Simulation summary

rev-vdW-DF2 run on Ti_Mo in Mo(111) (site depth 2.5 Å) finished: signed vertical distance of Ti above the clean slab's top atoms = -2.47 angstrom, off-center displacement of Ti = 0.02 angstrom, nearest Ti–Mo separation = 2.49 angstrom, Bader net atomic charge Q(Ti) = 1.04 e, largest atomic displacement in the host lattice = 0.01 angstrom
rev-vdW-DF2 run on single Ti_Si substitution 5.1 Å below the Si-terminated (021) surface of C49-TiSi2, axes a < c < b (remark: the real surface would probably be partly covered by its own adatoms) finished: signed vertical distance of Ti above the clean slab's top atoms = -5.02 angstrom, off-center displacement of Ti = 0.07 angstrom, nearest Ti–Si separation = 2.56 angstrom, Ti–Ti separation to the closest titanium atom = 2.70 angstrom, Bader net atomic charge Q(Ti) = 0.97 e, largest atomic displacement in the host lattice = 0.20 angstrom
rev-vdW-DF2 run on substitutional Ti at the Mo site 0.1 Å below the Mo/Si-terminated (110) surface of tetragonal MoSi2 finished: signed vertical distance of Ti above the clean slab's top atoms = 0.12 angstrom, off-center displacement of Ti = 0.22 angstrom, nearest Ti–Si separation = 2.65 angstrom, Bader net atomic charge Q(Ti) = 1.10 e, largest atomic displacement in the host lattice = 0.09 angstrom